{"compound": "Ir2Si", "space_group": "Fm-3m", "system": "(111) surface, 12.9 Å film", "method": "HSEsol", "electronic density of states near the Fermi level (within about 0.2 eV) [states/eV per atom]": 0.548}
{"compound": "NbRh8", "space_group": "I4/mmm", "system": "(110) surface, 11.4 Å film", "method": "HISS", "electronic density of states near the Fermi level (within about 0.2 eV) [states/eV per atom]": 0.778}
{"compound": "orthorhombic Cu1 La3", "space_group": "Imm2, no. 44", "system": "(100) facet, 7.2 Å film", "method": "GGA-PBEsol", "electronic density of states near the Fermi level (within about 0.2 eV) [states/eV per atom]": 1.296}
{"compound": "CrB-type NiB", "system": "(001) facet, 7.4 Å film", "method": "GGA-PBEsol", "electronic density of states near the Fermi level (within about 0.2 eV) [states/eV per atom]": 0.338}